Simulation summary

At the r2SCAN level, Sc2ZrPdPt2 (C2/c) shows a mean interatomic distance between platinum and its 9 nearest neighbouring atoms of 2.890 Å and a mean interatomic distance between palladium and its 9 nearest neighbouring atoms of 2.847 Å.